First-principles data

Task: estimate the PET-MAD-S 1.6 (machine-learned potential) result for Ba4Ca3SrTe8 (R-3m, No. 166).
Answer: E_form -2.05 eV per atom